Computed values

DFT (LDA) gives rhombohedral Al2 As1 Sb1 (R3m) a conduction-band effective mass of 0.10 m_0.

r2SCAN+SOC gives orthorhombic Hf1 O1 V2 (Cmmm) an electronic DOS in a window of about ±0.2 eV centered on the Fermi energy of 0.708 states/eV per atom, a largest on-site spin moment of 0.564 Bohr magnetons and a largest magnitude of the atomic orbital moment μ_L of 0.010 Bohr magnetons.